First-principles data

OH-terminated amorphous HfO2 (6.7 OH nm⁻²), ZrCl4 adsorbed on a full inhibitor layer of butanethiol (bound by BuSH + OH* → C4H9S* + H2O; 3.3 per nm²), less one molecule per cell,, slab cell with a surface area of 1.19 nm² / transition-state theory on r2SCAN+rVV10 (remark: not checked against measurements; one patch of a glass that a learned potential made; with estimated vibrations) / Arrhenius activation energy Ea,des for desorption of the intact molecule, T = 250 °C: 1.69 eV / lg(A/s⁻¹) for desorption of the undissociated molecule, T = 250 °C: 19.1 / log10(k_des/s⁻¹) for molecular desorption at 150 °C: -1.1 / log10(k_des/s⁻¹) for molecular desorption at 250 °C: 2.8 / log10(k_des/s⁻¹) for molecular desorption at 350 °C: 5.4